DFT results

| formula | functional | remark | surface migration energy by the hopping mechanism, easiest direction [eV] |
|---|---|---|---|
| a single Cu adatom on two layers of pseudomorphic Co on Cu(111) | RPBE | not checked against measurements; the added element's arrangement is assumed | 0.076 |
| isolated Si adatom on Ru(0001) | PBEsol | the same calculation in r2SCAN+rVV10 missed its lab check on barriers | 0.343 |